First-principles data

crystal & symmetry & case & theory & remark & result \\
\hline
trigonal Hf3PtSe8 & P-3m1, No. 164 & +1.6% biaxial strain in the (0001) plane & HSE06+D3(BJ) & - & lowest optical phonon at the zone centre (negative if imaginary) 20.02 cm⁻¹ \\
α-LiAlO2 & R-3m & - & HSE & - & calculated band gap 8.47 eV \\
rhombohedral ordered Sc0.5Ga0.5N & R-3m, No. 166 & +2.4% uniaxial strain along [11-20] & evGW0@r2SCAN & - & calculated band gap 2.75 eV \\
trigonal LaAl2Si2 & P-3m1, No. 164 & +3% biaxial strain in the (0001) plane, other dimensions held & r²SCAN & - & calculated band gap 0.00 eV \\
CdZn3Se2Te2 & Pm & -2.4% biaxial strain in the (010) plane & Stillinger-Weber (force field) & - & energy relative to the unstrained cell 11.04 meV/atom; mean in-plane stress, positive in tension -2.778 GPa \\
orthorhombic Cu2GeSSe2 & Cmc2_1, No. 36 & -1.2% biaxial strain in the (010) plane & r²SCAN & - & energy relative to the unstrained cell 2.465 meV/atom; mean in-plane stress, positive in tension -1.627 GPa \\
InGaB4N6 & Cm & - & vdW-DF-cx & doubtful: it includes the strain energy of another functional's geometry & formation energy -0.79 eV/atom \\
tetragonal ordered MgSn0.5Si0.5P2 & I-4, No. 82 & - & LDA & doubtful: it includes the strain energy of another functional's geometry & formation energy -0.36 eV/atom \\
cubic TaNiCu4 & F-43m, No. 216 & on the lattice of TaPtCu4 & HSE & - & lowest optical phonon at the zone centre (negative if imaginary) 70.95 cm⁻¹ \\
monoclinic ordered Ta0.5Nb0.5AsP & Cm, No. 8 & - & PBEsol+DMFT & - & largest lasting moment of a d shell in the paramagnet 0.000 μB; largest instantaneous moment of a d shell 1.702 μB; mass enhancement of the quasiparticles 1.027 \\
monoclinic Pt2AgAu & P2/m, No. 10 & +1% biaxial strain in the (001) plane & GGA-PBEsol & - & density of states within about 0.2 eV of the Fermi level 0.534 states/eV per atom; mean Fermi velocity 5.768 10⁵ m/s; energy relative to the unstrained cell 3.514 meV/atom; mean in-plane stress, positive in tension 3.283 GPa \\
In2Al3As3P2 & R3m & at 4.5 GPa & HSE & - & calculated smallest direct gap 2.566 eV \\
rhombohedral NiCoO2 & R-3m, No. 166 & - & PBEsol+DMFT & - & largest lasting moment of a d shell in the paramagnet 0.519 μB; largest instantaneous moment of a d shell 1.088 μB; mass enhancement of the quasiparticles 2.833 \\
wurtzite magnesium selenide & P6_3mc, No. 186 & +1.5% biaxial strain in the (11-20) plane, other dimensions held & GGA-PBEsol & - & static dielectric constant 7.5 \\
monoclinic ordered Cd0.25Hg0.25Zn0.5Se & Cm, No. 8 & +2% uniaxial strain along [100] & r²SCAN & - & volume 26.0 Å³/atom \\
AlB2-type tantalum diboride & - & -1% uniaxial strain along [11-20] & rMS-RPBEl & - & density of states within about 0.2 eV of the Fermi level 0.339 states/eV per atom; mean Fermi velocity 8.819 10⁵ m/s; energy relative to the unstrained cell 1.506 meV/atom; uniaxial stress, positive in tension -5.462 GPa \\